DFT results

- HfMoGe (Pnma), (100) surface, 13.9 Å film: r2SCAN meta-GGA average distance from each atom to its closest neighbor 2.607 angstrom, slab thickness d between the centres of the outermost atoms 12.75 angstrom, minimum atomic pair distance r_min 2.455 angstrom
- GaInTe2 (1 0 1) (I4/mcm), 5.2 Å slab: DFT (PBEsol) average distance from each atom to its closest neighbor 2.763 angstrom, slab thickness d between the centres of the outermost atoms 3.315 angstrom, minimum atomic pair distance r_min 2.636 angstrom
- Al2CuIr (1 1 0) (Cmme), 4.3 Å slab: r2SCAN meta-GGA average distance from each atom to its closest neighbor 2.490 angstrom, slab thickness d between the centres of the outermost atoms 2.338 angstrom, minimum atomic pair distance r_min 2.466 angstrom
- Sn2Pd4YMg (10-10) (R-3m), 5.3 Å slab: r2SCAN meta-GGA average distance from each atom to its closest neighbor 2.688 angstrom, slab thickness d between the centres of the outermost atoms 3.794 angstrom, minimum atomic pair distance r_min 2.619 angstrom
- Ag2Sr2Ge (1 0 0) (C2/c), 9.8 Å slab: r2SCAN meta-GGA average distance from each atom to its closest neighbor 2.914 angstrom, slab thickness d between the centres of the outermost atoms 8.121 angstrom, minimum atomic pair distance r_min 2.710 angstrom
- NiCoLaAs2, slab model of the (100) surface, ~8 Å thick, outermost La replaced by Pr: DFT (PBEsol) average distance from each atom to its closest neighbor 2.412 angstrom, thickness t measured between outermost atomic centres 6.630 angstrom, nearest-neighbor distance between a substituted site and the rest of the film 2.949 angstrom
- Pd5Cu2Sb (I4/mmm), (100) surface, 8.1 Å film: r2SCAN meta-GGA average distance from each atom to its closest neighbor 2.592 angstrom, slab thickness d between the centres of the outermost atoms 6.069 angstrom, minimum atomic pair distance r_min 2.527 angstrom
- In4GaAs5 (R3m), (11-20) surface, 6.4 Å film: r2SCAN meta-GGA average distance from each atom to its closest neighbor 2.575 angstrom, slab thickness d between the centres of the outermost atoms 4.845 angstrom, minimum atomic pair distance r_min 2.420 angstrom
- YScAl2N4 (R3m), (11-20) surface, 4.7 Å film: HSE06 hybrid DFT average distance from each atom to its closest neighbor 1.949 angstrom, slab thickness d between the centres of the outermost atoms 3.828 angstrom, minimum atomic pair distance r_min 1.853 angstrom
- TlYSSe (11-20) (P63mc), 4.0 Å slab: HSE06 hybrid DFT average distance from each atom to its closest neighbor 2.744 angstrom, slab thickness d between the centres of the outermost atoms 2.355 angstrom, minimum atomic pair distance r_min 2.577 angstrom
- Bi2PdCa6, slab model of the (10-10) surface, ~7 Å thick, indexed on the ordered crystal's axes, outermost Ca replaced by Y: DFT (PBEsol) average distance from each atom to its closest neighbor 3.083 angstrom, thickness t measured between outermost atomic centres 4.981 angstrom, nearest-neighbor distance between a substituted site and the rest of the film 3.085 angstrom
- Zr2SeTe3 (P-3m1), sheet, 1 layer: r2SCAN+D3(BJ) average distance from each atom to its closest neighbor 2.818 angstrom, thickness t measured between outermost atomic centres 3.621 angstrom, lattice parameter a 7.870 angstrom